DFT results

GGA-PBEsol run on tetragonal BaZrN2 (P4/nmm, tetragonal), under 8 GPa pressure finished: volume per atom = 17 Å³/atom